Nb6RhAu [#200] by DFT (PBEsol) -> density of states within about 0.4 eV of the Fermi level 1.009 states/eV per atom
rock salt ZrN [#225], Ce substituting for Zr, 1 in 16 by r²SCAN+SOC -> density of states within about 0.4 eV of the Fermi level 0.362 states/eV per atom
CaMgAu5 [#119] by BEEF-vdW -> density of states within about 0.4 eV of the Fermi level 0.340 states/eV per atom
Pd6Al5 [#71] by DFT (r2SCAN) -> density of states within about 0.4 eV of the Fermi level 0.344 states/eV per atom
LaOs2B2 [#70], neutral Xe at an interstitial site, 30-atom cell by r²SCAN+SOC -> density of states within about 0.4 eV of the Fermi level 0.322 states/eV per atom
Li2ReO3 [#167] by r²SCAN+D3(BJ) -> density of states within about 0.4 eV of the Fermi level 0.117 states/eV per atom, spin polarisation near the Fermi level 14.46 %, largest spin moment on one atom 1.786 μB
Mn3Fe2Ge3 [#193], Mo substituting for Fe, 1 in 8 by MS-B86bl -> density of states within about 0.4 eV of the Fermi level 0.488 states/eV per atom, spin polarisation near the Fermi level -34.97 %, net spin moment of the cell 54.28 μB, largest spin moment on one atom 3.464 μB
Si7C3Ge4 [#1] by hybrid DFT (HSE06) -> density of states within about 0.4 eV of the Fermi level 0.047 states/eV per atom
WPt2Si3 [#26] by DFT (PBEsol) -> density of states within about 0.4 eV of the Fermi level 0.210 states/eV per atom
Co3GaC [Pm-3m], Si substituting for C, 1 in 7 by DFT (PBEsol) -> density of states within about 0.4 eV of the Fermi level 0.949 states/eV per atom
La3ZrSb5 [#193] by HISS -> density of states within about 0.4 eV of the Fermi level 0.276 states/eV per atom
TiMoS2Se2 [P3m1], Cl substituting for S (next to 3 Ti), 1 in 8 by rVV10 -> density of states within about 0.4 eV of the Fermi level 0.358 states/eV per atom
Hf2CoNi [P4/mmm] by r²SCAN+SOC -> density of states within about 0.4 eV of the Fermi level 0.928 states/eV per atom
FePd2Ni [#10], neutral Ni-on-Pd antisite (next to 4 Fe, 2 Ni and 6 Pd), 32-atom cell by r²SCAN+rVV10 -> density of states within about 0.4 eV of the Fermi level 0.792 states/eV per atom, spin polarisation near the Fermi level -61.61 %, net spin moment of the cell 36.66 μB, largest spin moment on one atom 3.289 μB
ordered Zr0.5Ti0.5Ag4 [#12] by vdW-DF3-opt2 -> density of states within about 0.4 eV of the Fermi level 0.507 states/eV per atom
Nb6MnRh [Pm-3], neutral Rh vacancy, 32-atom cell by HISS -> density of states within about 0.4 eV of the Fermi level 0.656 states/eV per atom
Fe5AgGe2 [#115], middle pair by MGGAC -> density of states within about 0.4 eV of the Fermi level 0.499 states/eV per atom, spin polarisation near the Fermi level -37.75 %, net spin moment of the cell 26.92 μB, largest spin moment on one atom 2.874 μB
RhPt5Zn6 [#10], neutral Pt-site vacancy (next to 4 Pt and 8 Zn), 24-atom cell by DFT (PBEsol) -> density of states within about 0.4 eV of the Fermi level 0.284 states/eV per atom
AgCu2 [#164] by SG4 -> density of states within about 0.4 eV of the Fermi level 0.298 states/eV per atom
Pt5Al [#123] by DFT (LDA) -> density of states within about 0.4 eV of the Fermi level 0.998 states/eV per atom
Mg6RhAg [I4/mmm], neutral Rh-on-Mg antisite (13-fold site), 72-atom cell by hybrid DFT (HSE06) -> density of states within about 0.4 eV of the Fermi level 0.307 states/eV per atom
Hf3ZrTiN5 [#160] by DFT (r2SCAN) -> density of states within about 0.4 eV of the Fermi level 0.321 states/eV per atom
tetragonal rutile VO2, Se substituting for O, 25% Se by WC -> density of states within about 0.4 eV of the Fermi level 0.539 states/eV per atom, spin polarisation near the Fermi level 75.24 %, net spin moment of the cell 2.001 μB, largest spin moment on one atom 1.123 μB
V7Ru [Im-3m], Nb substituting for V (next to 8 V), 1 in 28 by r²SCAN+rVV10 -> density of states within about 0.4 eV of the Fermi level 1.241 states/eV per atom
AgCu2BiSe4 [Fmm2] by hybrid DFT (HSE06) -> density of states within about 0.4 eV of the Fermi level 0.201 states/eV per atom
A15 Mo3Ge [Pm-3n], Li substituting for Mo, 1 in 24 by WC -> density of states within about 0.4 eV of the Fermi level 0.512 states/eV per atom
TiNb7 [I4/mmm], W substituting for Nb (site 1 of 3), 1 in 28 by DFT (PBEsol) -> density of states within about 0.4 eV of the Fermi level 1.449 states/eV per atom
PdAu4In [C2/m], neutral Au vacancy (next to 7 Au, 3 In and 2 Pd), 36-atom cell by r²SCAN+SOC -> density of states within about 0.4 eV of the Fermi level 0.317 states/eV per atom
Zr2Pd9Cu [#123], Ti substituting for Zr, 1 in 4 by vdW-DF2 -> density of states within about 0.4 eV of the Fermi level 0.635 states/eV per atom
Ir3Cu4Al3 [#2], Ag substituting for Cu (next to 4 Al, 4 Cu and 3 Ir), 1 in 12 by DFT (PBEsol) -> density of states within about 0.4 eV of the Fermi level 0.454 states/eV per atom
SrCu2Al3 [#63], neutral Cu-site vacancy, 24-atom cell by DFT (PBEsol) -> density of states within about 0.4 eV of the Fermi level 0.305 states/eV per atom
Sr3Pd [Cmcm], neutral Pd vacancy, 24-atom cell by DFT (PBEsol) -> density of states within about 0.4 eV of the Fermi level 0.757 states/eV per atom